First-principles data

crystal; case; method; remark; ionization potential [eV]
Sb2SeTe2; atomically thin sheet, parallel-stacked bilayer, Te on top of Te; PBE+D3(BJ); doubtful; 5.26
GaS (gallium(II) sulfide); atomically thin sheet, parallel-stacked bilayer with S in the hollow position; PBE+D3(BJ); -; 5.98
PbBr2 (lead(II) bromide); atomically thin sheet; LDA; -; 7.24
Sb2Se3; sheet, two layers, turned 180°, Se over a deeper Se; r2SCAN+D3(BJ); -; 5.23